DFT results

Mg7Sn in P-6m2, hexagonal / DFT-r2SCAN / heat of formation: -0.04 eV/atom
Cs2SeBr2F4 in I4/mmm / r2SCAN+rVV10 shifted to the HSE06 gap / zero-frequency electronic refractive index: 2.19 / ion-clamped dielectric constant: 4.78 / birefringence in the long-wavelength limit: 1.124 / Δn at 589 nm: 3.385 / direct absorption edge (α = 1 μm⁻¹): 2.27 eV / theoretical absorption onset relative to the band gap: 0.00 eV
matlockite-type SmOCl / DFT-r2SCAN / K/G: 2.09 / longitudinal speed of sound: 4.74 km/s / speed of sound (transverse waves): 2.56 km/s / average sound velocity: 2.86 km/s / TD: 325 K / theoretical minimum κL: 0.80 W m-1 K-1
Y3NS2 in Immm / DFT-r2SCAN / VLT (10 nm film): 76 % / spectral extent of optical hyperbolicity: 0.00 eV / average interband ε₂ between 800 and 2500 nm: 6.9
Zr3CoNiIrAl3 in P-6, hexagonal / DFT-r2SCAN / C11: 242 GPa / C12: 81.5 GPa / C13: 139 GPa / C33: 176 GPa / C44: 106 GPa
PtIn3 in Pnma, orthorhombic / DFT-r2SCAN / interband ε2 at 3 eV: 13 / interband ε2 at 5 eV: 6.2
Y6PtP2S3 in C2/m, monoclinic / DFT-r2SCAN / interband ε2 at 0.5 eV: 49 / interband ε2 at 0.75 eV: 33 / interband ε2 at 1 eV: 19 / interband ε2 at 1.25 eV: 13 / interband ε2 at 1.5 eV: 7.6 / interband ε2 at 2 eV: 4.9
Ba8RhPt2Au in P2/m, monoclinic / DFT-r2SCAN / C11: 31.6 GPa / C12: 15.6 GPa / C13: 18.6 GPa / C22: 37.6 GPa / C23: 18.2 GPa / C33: 32.1 GPa
Ca2Pd3Ga2 in C2/m, monoclinic / DFT-r2SCAN / Ca 3d contribution to N(EF) in states per eV per Ca atom: 0.29 / Pd 4d contribution to N(EF) in states per eV per Pd atom: 0.17 / Ga 4s contribution to N(EF) in states per eV per Ga atom: 0.055 / Ga 4p contribution to N(EF) in states per eV per Ga atom: 0.60
GdV2O4 in C2, monoclinic / r2SCAN+U / mean Gd Bader volume: 13.7 Å^3 / mean V Bader volume: 9.1 Å^3 / mean O Bader volume: 12.2 Å^3
Ag2NiRhO4 in P2/m, monoclinic / r2SCAN+U / Ni magnetic moment: 1.55 Bohr magnetons / Rh magnetic moment: -0.34 Bohr magnetons
CaFeAgP in P4/nmm, tetragonal / DFT-r2SCAN / NN Fe–P separation: 2.31 Å / shortest Ag–Ag bond length: 2.69 Å / NN Ca–P separation: 2.99 Å